| Compound | Symmetry | Case | Functional | Remark | Result |
|---|---|---|---|---|---|
| Be_i in CDO (SiCOH), CH3/Si = 2/3 | - | in the +1 charge state, mean over the most stable site of each cell | r²SCAN | the glass is a bond-switching model | electrons lost by Be according to Bader charge analysis 1.77 e; total magnetisation 1 μB |
| Si(111), with one OH on each top Si atom | - | band of the O-H stretch of weakly hydrogen-bonded OH bonded to Si (mixed with the O-H stretch of OH bonded to Si; one mode per cell) at the reacting site after the step O-H* + SiMe3(NMe2) → O-SiMe3* + HNMe2, 1.2 nm² cell | GGA-PBEsol | not checked against measurements; an idealized termination; the product may have lower forms | absolute IR intensity A per cell (E-field perpendicular to the surface) 1.7 km/mol |
| W_Hf near the interface of monolayer WSe$_{2}$ capped with amorphous HfO$_{2}$ | - | distance to interface 1 = 1.8 Å, in a-HfO$_{2}$, O coordination number 5 | HISS | one site in one model; one charge is only metastable; includes a wider rearrangement of the stack; not converged with the cell's size; the same calculation in HSE06 missed its lab check | trap level E$_{t}$(0/-1) measured from E$_{V}$ of the WSe$_{2}$ monolayer 2.09 eV; trap level E$_{t}$(0/-2) measured from E$_{V}$ of the WSe$_{2}$ monolayer 1.98 eV; trap level E$_{t}$(-1/-2) measured from E$_{V}$ of the WSe$_{2}$ monolayer 1.87 eV |
| diamond-cubic Ge | Fd-3m | Si on Ge's site next to interstitial F, at the measured lattice, charge +1, C1 symmetry, local vibrational mode: the 3rd highest of 4, an asymmetric Ge-Si-Ge stretch | r²SCAN | - | fraction of the mode's kinetic energy localized on the defect's Si atom 0.80; greater of the fractional contributions to the mode kinetic energy from the 2 Ge neighbours 2.37 Å away from the Si of the defect 0.11; lower of the kinetic energy distribution (KED) fractions for the 2 germanium atoms 2.37 Å from the defect's silicon 0.08; tilt of the defect Si atom's oscillation direction away from ⟨110⟩ 9 degrees |
| F⁻-induced Si-N bond rupture with NH$_{4}$⁺ present in the Si(CH$_{2}$SiH$_{3}$)(OH)$_{2}$-NHSiH$_{3}$ cluster model of SiCN in aqueous media | - | associative reaction path, 1 M etchant as a preformed complex, 3 added explicit waters | r2SCAN-D4/SMD//B3LYP-D4 | this method missed its lab check; the change with temperature is unreliable; ωB97M-V's Si-N barriers are far below those from measured etch rates | log10 of the Eyring rate constant per bond (s⁻¹) at 80 °C and 1 M preassociated etchant 4.0 |
| S-site-doped 2H-WS$_{2}$ (P63/mmc) with an atomic ratio Cl/(S + Cl) of 1% (3.7×10²⁰ cm⁻³) | - | bulk vdW solid, neutral dopant array, undoped-host lattice parameters from r2SCAN+rVV10, site point group m, SOC off | TASK on r2SCAN+rVV10 geometries | not checked against measurements; another form is close in energy, and other methods may prefer it; other states lie between the host-like edges | calculated doping-induced band gap change between the host-like band edges -0.029 eV |
| gaseous BCl2(Me-amd) | - | name: dichloro(N,N'-dimethylacetamidinato)borane | binary-encounter-Bethe (BEB) theory on Hartree-Fock orbitals with an ωB97M-V threshold | this method missed its lab check | peak electron-impact TICS 21.3 Å² |
| (101) surface of α-cristobalite SiO$_{2}$ with 4.9 Q³ silanols per nm² | - | reaction O-H* + SnMe4 → O-SnMe3* + CH4 (first ligand exchange), slab area 1.63 nm² per cell | r2SCAN+rVV10 | charges from the smooth valence density | Bader partial charge q of the H reaction center in the transition state 0.38 e; Bader partial charge q of the Sn reaction center in the transition state 1.65 e; Bader partial charge q of the C reaction center in the transition state -0.42 e |